We ran DFT-r2SCAN on a hafnium–oxygen divacancy in monoclinic hafnium dioxide (in its lowest form at each charge) (remark: not checked against measurements) and found that its defect relaxation volume in charge state -3 at E_F = E_VBM is 8.4 Å3 and its defect relaxation volume in charge state -3 at E_F = E_CBM is 5.7 Å3.
When Zn substituting for Al next to the H interstitial in w-aluminum nitride (in its lowest form at each charge) is calculated with DFT-r2SCAN (remark: the pair may not be bound; not checked against measurements), the defect relaxation volume in charge state -2 at E_F = E_VBM is 8.2 Å3, the defect relaxation volume in charge state -2 at E_F = E_CBM is -5.3 Å3, the slope of defect formation energy vs. (001) biaxial tensile strain, charge state -2, Fermi level at VBM is -314 meV/%, the lowest slope of formation energy vs. tensile strain among defect orientations, uniaxial stress along [100], charge -2, Fermi level at the valence band maximum is -114 meV/% and the max ∂E_form/∂ε for [100] uniaxial stress, tension positive, maximum taken over orientations, charge state q = -2, ε_F = VBM is -111 meV/%.
We ran DFT-PBEsol on the Ge interstitial in 4H-silicon carbide (in the lowest form on its migration path) (remark: a rival form or path lies close; not checked against measurements) and found that its defect relaxation volume in charge state +2 at E_F = E_VBM is 14.7 Å3 and its defect relaxation volume in charge state +2 at E_F = E_CBM is 15.1 Å3.
We ran DFT-HSE06 on the Mg interstitial in β-silicon nitride [P6_3/m] (in the lowest form on its migration path) (remark: not checked against measurements) and found that its defect relaxation volume in charge state +2 at E_F = E_VBM is 2.2 Å3 and its defect relaxation volume in charge state +2 at E_F = E_CBM is 6.7 Å3.